{"compound": "monoclinic Ti5Te6", "space_group": "C2/m", "method": "r2SCAN+rVV10", "density [g/cm³]": 6.27, "energy above competing phases [meV/atom]": 24, "cohesive energy [eV/atom]": 4.44, "states at Fermi level [per eV per atom]": 0.60}
{"compound": "monoclinic SiBOF5", "space_group": "P2_1/m", "method": "r2SCAN+rVV10", "density [g/cm³]": 2.43, "energy above competing phases [meV/atom]": 29, "cohesive energy [eV/atom]": 5.40}
{"compound": "AuTaSe", "space_group": "P4/nmm", "method": "r2SCAN+rVV10", "density [g/cm³]": 13.39, "energy above competing phases [meV/atom]": 168, "cohesive energy [eV/atom]": 5.31, "states at Fermi level [per eV per atom]": 0.56}
{"compound": "orthorhombic RuLu2O6", "space_group": "Pbca", "method": "r²SCAN", "density [g/cm³]": 8.32, "energy above competing phases [meV/atom]": 13, "cohesive energy [eV/atom]": 6.13}